## CoCu2S3 [Pmmn], uniaxial strain ∥ [001]: +1%
DFT-LDA results
DOS within ~0.4 eV of E_F: 0.700 states/eV per atom

## WSi2 [Pnma], (001)-plane biaxial strain: +1.6%, cell clamped out of plane
DFT (PBEsol) results
DOS within ~0.4 eV of E_F: 0.107 states/eV per atom
E_strained − E_unstrained: 10.79 meV/atom
mean in-plane stress σ_∥ (positive = tensile): 7.414 GPa

## Sn3TiSSe7 [Pm]
r2SCAN+D3(BJ) results
DOS within ~0.4 eV of E_F: 0.279 states/eV per atom

## PtFeBaP2 [F222]
DFT (r2SCAN) results
DOS within ~0.4 eV of E_F: 0.530 states/eV per atom
G_Hill: 37.26 GPa
E_Hill: 95.96 GPa
ω_max(Γ) of the simulation cell: 377.1 cm^-1
maximum atom-resolved spin moment: 2.624 μ_B
VRH Poisson's ratio: 0.287

## Pd10CdGaAs2 [Pmmm], +1% biaxial strain in the (100) plane
DFT (r2SCAN) results
DOS within ~0.4 eV of E_F: 0.294 states/eV per atom
E_strained − E_unstrained: 1.777 meV/atom
mean in-plane stress σ_∥ (positive = tensile): 1.757 GPa

## Tl6Co5Mn [Cmmm], (001)-plane biaxial strain: +2%, cell clamped out of plane
DFT (r2SCAN) results
DOS within ~0.4 eV of E_F: 0.639 states/eV per atom
spin polarisation near the Fermi level: -46.47 %
maximum atom-resolved spin moment: 4.194 μ_B

## Sn4Mn4YSm2 [Immm]
PBEsol+SOC results
DOS within ~0.4 eV of E_F: 2.075 states/eV per atom
maximum atom-resolved spin moment: 5.415 μ_B
maximum magnitude of the site-projected orbital moment: 2.127 μ_B

## VS2 [P6_3/mmc]
r2SCAN+D3(BJ) results
remark: doubtful: a missing or small moment may come from starting with too little spin, or none
DOS within ~0.4 eV of E_F: 0.658 states/eV per atom